Q: What does DFT-LDA give for ZrPt2Cu (I4/mmm) (remark: doubtful: it includes the strain energy of another functional's geometry)?
A: The ΔHf is -0.83 eV per atom.

Task: estimate the DFT (PBEsol) result for In3P2As (I-4m2).
Answer: ΔHf -0.20 eV per atom

Task: estimate the MACE-MPA-0 (machine-learned potential) result for Ni2Co4Pd (R3m).
Answer: ΔHf 0.07 eV per atom

Q: What does r2SCAN meta-GGA give for Ir3InB (R-3m)?
A: The ΔHf is -0.21 eV per atom.

Task: estimate the r2SCAN meta-GGA result for LuCo2Ga2 (I4/mmm).
Answer: ΔHf -0.35 eV per atom

Task: estimate the DFT (PBEsol) result for Np3Te4 (I-43d) (remark: doubtful).
Answer: ΔHf -0.50 eV per atom

Task: estimate the DFT (PBEsol) result for Ir3Ni3Ge2Si2 (Cm).
Answer: ΔHf -0.32 eV per atom

Task: estimate the rVV10 result for C2H7ClN4O4Se (P-1).
Answer: ΔHf -0.21 eV per atom

Task: estimate the rev-vdW-DF2 result for Ba5Ga6 (P-6m2) (remark: doubtful: it includes the strain energy of another functional's geometry).
Answer: ΔHf -0.45 eV per atom

Q: What does r2SCAN+SOC give for Na2ThSb2 (P-3m1)?
A: The ΔHf is -0.82 eV per atom.

Task: estimate the PET-OMat-S (machine-learned potential) result for Pb10SSeTe8 (C2/m).
Answer: ΔHf -0.42 eV per atom

Q: What does BEEF-vdW give for Fe5Pt4Ni4 (I4/m) (remark: doubtful: it includes the strain energy of another functional's geometry)?
A: The ΔHf is -0.09 eV per atom.